DFT results

formula  symmetry  system  theory  density of states within about 0.4 eV of the Fermi level [states/eV per atom]
HfTaV4N6  P3m1  -2.4% biaxial strain in the (10-10) plane  LAK  0.578